| crystal | symmetry | method | result |
|---|---|---|---|
| HfCuZnSn | Pmmm | r²SCAN | plasma energy 5.08 eV; RMS Fermi velocity 7.56 ×10⁵ m/s; bulk resistivity × electron mean free path 15.3 ×10⁻¹⁶ Ω m²; lowest Drude plasma frequency 4.96 eV; maximum plasma energy ħω_p 5.30 eV; ρλ along the most favorable axis 13.9 ×10⁻¹⁶ Ω m² |
| CsNa₄Ag₃F₁₂ | Im3̄ | r²SCAN | mean Bader atomic volume of cesium 30.2 Å3; mean Bader atomic volume of sodium 7.8 Å3; mean Bader atomic volume of silver 16.4 Å3; mean Bader atomic volume of fluorine 15.0 Å3 |
| CaRh₂Ga₂ | I4/mmm | r²SCAN | stiffness matrix element C11 164 GPa; stiffness matrix element C12 71.3 GPa; stiffness matrix element C13 73.4 GPa; stiffness matrix element C33 139 GPa; stiffness matrix element C44 34.4 GPa; stiffness matrix element C66 62.8 GPa |
| NiCo3Se8 | C2/m | r2SCAN+rVV10 | ε′(633 nm) 0.42; imaginary part of the relative permittivity at 633 nm 17 |